DFT results

| compound | symmetry | method | result | experiment |
|---|---|---|---|---|
| rhombohedral Ni9Pa2P | R3m, No. 160 | r2SCAN | D_calc 10.91 g/cc; decomposition energy (negative if stable) 47 meV atom⁻¹; cohesive energy of the solid 5.29 eV atom⁻¹; electronic density of states at the Fermi level N(EF) 0.70 per eV per atom | - |
| orthorhombic La5YO14N2 | Cmmm, No. 65 | r2SCAN | D_calc 4.84 g/cc; cohesive energy of the solid 5.97 eV atom⁻¹ | - |
| In2Ge2O7 | Fd-3m | r2SCAN | D_calc 7.00 g/cc; decomposition energy (negative if stable) -8 meV atom⁻¹; cohesive energy of the solid 4.79 eV atom⁻¹ | - |
| orthorhombic Hf3Ge2 | Cmmm, No. 65 | r2SCAN | D_calc 11.70 g/cc; cohesive energy of the solid 5.84 eV atom⁻¹; electronic density of states at the Fermi level N(EF) 0.422 per eV per atom | - |
| rhombohedral Al11In3O18 | R32, No. 155 | r²SCAN+rVV10 | D_calc 4.11 g/cc; decomposition energy (negative if stable) 73 meV atom⁻¹; cohesive energy of the solid 6.11 eV atom⁻¹ | - |
| hexagonal TaNaTe2 | P63/mmc, No. 194 | r2SCAN | D_calc 7.53 g/cc; decomposition energy (negative if stable) 78 meV atom⁻¹; cohesive energy of the solid 4.00 eV atom⁻¹ | - |
| tetragonal Al2CuPN4 | I-4, No. 82 | r2SCAN | D_calc 4.29 g/cc; decomposition energy (negative if stable) 63 meV atom⁻¹; cohesive energy of the solid 5.15 eV atom⁻¹ | - |
| tetragonal ThAc2BaGeS3 | P4/mmm, No. 123 | r2SCAN | D_calc 7.00 g/cc; decomposition energy (negative if stable) 14 meV atom⁻¹; cohesive energy of the solid 5.45 eV atom⁻¹; electronic density of states at the Fermi level N(EF) 0.37 per eV per atom | - |
| monoclinic Mo2Mg4O9 | C2/c, No. 15 | r²SCAN+U | D_calc 4.50 g/cc | - |
| monoclinic Ti3CsO6 | C2/m, No. 12 | r2SCAN | D_calc 4.19 g/cc; decomposition energy (negative if stable) 5 meV atom⁻¹; cohesive energy of the solid 6.30 eV atom⁻¹; electronic density of states at the Fermi level N(EF) 0.37 per eV per atom | - |
| tetragonal ZrY6CaON7 | P4/mmm, No. 123 | r²SCAN+rVV10 | D_calc 5.74 g/cc; decomposition energy (negative if stable) 31 meV atom⁻¹; cohesive energy of the solid 6.59 eV atom⁻¹; electronic density of states at the Fermi level N(EF) 0.10 per eV per atom | - |
| tetragonal AuK3O2 | P41212, No. 92 | r2SCAN | D_calc 4.49 g/cc; decomposition energy (negative if stable) -101 meV atom⁻¹; cohesive energy of the solid 3.11 eV atom⁻¹ | - |
| tetragonal MgSr20Ba6O26 | I4mm, No. 107 | r2SCAN | D_calc 5.13 g/cc; decomposition energy (negative if stable) 68 meV atom⁻¹; cohesive energy of the solid 5.15 eV atom⁻¹ | - |
| orthorhombic Pd22Se3 | C222, No. 21 | r2SCAN | D_calc 10.39 g/cc; decomposition energy (negative if stable) 33 meV atom⁻¹; cohesive energy of the solid 3.98 eV atom⁻¹; electronic density of states at the Fermi level N(EF) 1.08 per eV per atom | - |
| α-Pt2Si | - | r²SCAN+rVV10 | D_calc 15.13 g/cc; decomposition energy (negative if stable) -74 meV atom⁻¹; cohesive energy of the solid 6.44 eV atom⁻¹; electronic density of states at the Fermi level N(EF) 0.23 per eV per atom | density 16.268 g/cm³ (X-ray) |
| monoclinic Nb3BiNa11KO16 | Cm, No. 8 | r2SCAN | D_calc 4.19 g/cc; decomposition energy (negative if stable) 22 meV atom⁻¹; cohesive energy of the solid 4.68 eV atom⁻¹ | - |
| monoclinic Ta4Hf2C5 | C2/c, No. 15 | r2SCAN | D_calc 13.79 g/cc; decomposition energy (negative if stable) 12 meV atom⁻¹; cohesive energy of the solid 8.37 eV atom⁻¹; electronic density of states at the Fermi level N(EF) 0.24 per eV per atom | - |
| tetragonal InY3As3 | P4/nmm, No. 129 | r2SCAN | D_calc 5.77 g/cc; decomposition energy (negative if stable) 48 meV atom⁻¹; cohesive energy of the solid 4.85 eV atom⁻¹; electronic density of states at the Fermi level N(EF) 0.18 per eV per atom | - |
| cubic RhTiLiGe | F-43m, No. 216 | r2SCAN | D_calc 7.03 g/cc; decomposition energy (negative if stable) -84 meV atom⁻¹; cohesive energy of the solid 4.67 eV atom⁻¹ | - |
| V2O5 | I4/m | r²SCAN+D4 | D_calc 2.92 g/cc | V2O5 (Pmmn): density 3.357 g/cm³ |
| orthorhombic AlIn2Tl3Cl18 | P21212, No. 18 | r2SCAN | D_calc 3.60 g/cc; decomposition energy (negative if stable) 30 meV atom⁻¹; cohesive energy of the solid 2.76 eV atom⁻¹ | - |
| TiCoGa | P-62m | r2SCAN | D_calc 7.27 g/cc; decomposition energy (negative if stable) 47 meV atom⁻¹; cohesive energy of the solid 4.55 eV atom⁻¹; electronic density of states at the Fermi level N(EF) 0.51 per eV per atom | - |
| TcAl6 | Cmcm | r2SCAN | D_calc 3.88 g/cc; decomposition energy (negative if stable) 14 meV atom⁻¹; cohesive energy of the solid 4.25 eV atom⁻¹; electronic density of states at the Fermi level N(EF) 0.22 per eV per atom | density 3.83 g/cm³ (X-ray) |
| tetragonal Zn2TlLiS4 | I-42m, No. 121 | r²SCAN+rVV10 | D_calc 4.63 g/cc; decomposition energy (negative if stable) 6 meV atom⁻¹; cohesive energy of the solid 3.31 eV atom⁻¹ | - |
| GaNbO2 | P-6m2 | r2SCAN | D_calc 6.63 g/cc; decomposition energy (negative if stable) 74 meV atom⁻¹; cohesive energy of the solid 5.76 eV atom⁻¹; electronic density of states at the Fermi level N(EF) 0.12 per eV per atom | - |
| monoclinic NbK3TeS3 | Pm, No. 6 | r²SCAN+rVV10 | D_calc 2.88 g/cc; decomposition energy (negative if stable) 40 meV atom⁻¹; cohesive energy of the solid 3.97 eV atom⁻¹ | - |
| triclinic Si4O13P2 | P1, No. 1 | r²SCAN+rVV10 | D_calc 2.36 g/cc; decomposition energy (negative if stable) 33 meV atom⁻¹; cohesive energy of the solid 6.10 eV atom⁻¹ | - |
| orthorhombic GaNa3SiO5 | Pna21, No. 33 | r2SCAN | D_calc 3.26 g/cc; decomposition energy (negative if stable) 23 meV atom⁻¹; cohesive energy of the solid 4.83 eV atom⁻¹ | - |
| CsRh4Pd4Zn2As4 | P4/mmm | r²SCAN+rVV10 | D_calc 8.66 g/cc; decomposition energy (negative if stable) 49 meV atom⁻¹; cohesive energy of the solid 4.38 eV atom⁻¹; electronic density of states at the Fermi level N(EF) 0.40 per eV per atom | - |
| trigonal BeZn3Te4 | P3m1, No. 156 | r²SCAN+rVV10 | D_calc 5.56 g/cc; decomposition energy (negative if stable) 27 meV atom⁻¹; cohesive energy of the solid 2.86 eV atom⁻¹ | - |
| trigonal Al2Fe3CO2 | P-3m1, No. 164 | r2SCAN | D_calc 5.22 g/cc; decomposition energy (negative if stable) 511 meV atom⁻¹; cohesive energy of the solid 5.24 eV atom⁻¹; electronic density of states at the Fermi level N(EF) 0.47 per eV per atom | - |
| orthorhombic VNbO5 | Pmn21, No. 31 | r²SCAN+rVV10 | D_calc 4.09 g/cc; decomposition energy (negative if stable) 62 meV atom⁻¹; cohesive energy of the solid 6.38 eV atom⁻¹ | - |